WAlO4 [C2/m], ε_biax = -1% in the (001) plane by PET-OMAD-S+D3(BJ) (machine-learned potential) => min. optical phonon freq. at Γ (imag. as negative) 163.8 1/cm
RbIF6 [R-3m] by PBEsol => min. optical phonon freq. at Γ (imag. as negative) -32.69 1/cm, average electronic part of the relative permittivity 2.308, static refractive index n(0) averaged over directions 1.519, linear birefringence (e-ray index minus o-ray index) 0.030
Ca2SnGeP4 [I-4] by PET-MAD-S 1.6 (machine-learned potential) => min. optical phonon freq. at Γ (imag. as negative) 62.78 1/cm
Ba2PdLi [R3m], using the Ba2NiLi cell parameters by PBEsol => min. optical phonon freq. at Γ (imag. as negative) 47.13 1/cm
SrPdH4 [Immm] by PET-OMAD-S (machine-learned potential) => min. optical phonon freq. at Γ (imag. as negative) 118.0 1/cm
YbIn2Sb2 [P-3m1], on the lattice of YbCd2Sb2 by PBEsol => min. optical phonon freq. at Γ (imag. as negative) 61.78 1/cm
Mo2SSe2Te [Pm], +1% biaxial strain in the (001) plane by SevenNet-l3i5+D3(BJ) (machine-learned potential) => min. optical phonon freq. at Γ (imag. as negative) 80.92 1/cm
BaZn2GaGe [I-4m2] by PBEsol => min. optical phonon freq. at Γ (imag. as negative) 65.78 1/cm, ρ_ab (phonon-limited, 300 K) 22.80 μΩ-cm, e-ph resistivity at room temperature (I ∥ c) 52.44 μΩ-cm, λ 0.666, mean free path of electrons at room temperature 5.116 nm
AgBiF4 [I41/amd] by PBEsol => min. optical phonon freq. at Γ (imag. as negative) 53.68 1/cm, average electronic part of the relative permittivity 3.502, static refractive index n(0) averaged over directions 1.871, linear birefringence (e-ray index minus o-ray index) 0.028
InGaBAlP4 [Pm] by PET-OMAD-S (machine-learned potential) => min. optical phonon freq. at Γ (imag. as negative) 55.83 1/cm
Sr2SnPbSi [Pm], ε_biax = +1.2% in the (010) plane by r2SCAN => min. optical phonon freq. at Γ (imag. as negative) 51.46 1/cm
AgAl4 [I4/mmm] by PET-OMat-S (machine-learned potential) => min. optical phonon freq. at Γ (imag. as negative) 60.47 1/cm
MgPdCuSi [F-43m] by PBEsol => min. optical phonon freq. at Γ (imag. as negative) 107.1 1/cm
Pt5In [P-62m] by HSE06 => min. optical phonon freq. at Γ (imag. as negative) 47.10 1/cm
PtInSi [F-43m] by SG4 => min. optical phonon freq. at Γ (imag. as negative) 168.8 1/cm
Cd2Hg3SSe4 [R3m] by PBEsol => min. optical phonon freq. at Γ (imag. as negative) 17.89 1/cm